Mg at the Cu(111)/3C-SiC(111) coincidence interface with Si-terminated SiC (most stable solute position, Γ = 1/0.72 atoms/nm², 13:9 interface supercell, twisted by 13.9°, SiC lattice strained -1.4% and -1.4%) was studied in r2SCAN (remark: an idealized interface, with no sites tried inside the SiC), where its shortest Mg-Cu distance from the solute equals 2.52 Å, its shortest Mg-Si distance from the solute equals 2.71 Å, its shortest Mg-C distance from the solute equals 2.72 Å, its Bader charge of the Mg solute equals 1.60 e and its Voronoi volume of the Mg solute equals 13.0 Å³.